Within PBEsol ΔSCF on r²SCAN+rVV10 geometries, a surface Al atom (bonded to 3 O and Cl, and to O of the adsorbate; 1.9 Å below the adsorbate-free surface's top heavy atom; one of 2 alike) beside the adsorbed product of the step O-H* + Ti(OiPr)4 → O-Ti(OiPr)3* + iPrOH on chlorine-passivated α-Al2O3(0001), 5.1 terminal Cl + 5.1 bridging OH per nm² (coverage = 0.73/nm2) (remark: its lab check passed, but had no case like this; the product may have lower forms) is found to have an Al 2p3/2 binding energy shift relative to the substrate peak of 0.29 eV.